Computed values

[finite-field PBEsol] α-cristobalite SiO2(101) with a single-silanol density of 4.9 nm⁻², those unreacted O-H bonds that were held in place (4 per cell) around the step O-H* + HfCp2Me2 → O-Hf(C5H5)2Me* + CH4, 1.6 nm² cell (remark: not checked against measurements; each bond is taken as a local mode): total IR int. of their str. modes (before step, out-of-plane E-field) = 24 km/mol
[finite-field PBEsol] otherwise hydrogen-saturated 2×1 silicon (001) surface, those unreacted Ge-H bonds that were held in place (1 per cell) around the step GeH3* → GeH* + H2(g) (at the two atoms of one dimer (Ge-GeH3 and Ge-H)), 2.4 nm² cell (remark: not checked against measurements; the product may have lower forms; each bond is taken as a local mode): total IR absorption intensity of these bonds' stretches in the step's product state (E-field along the surface normal) = 19 km/mol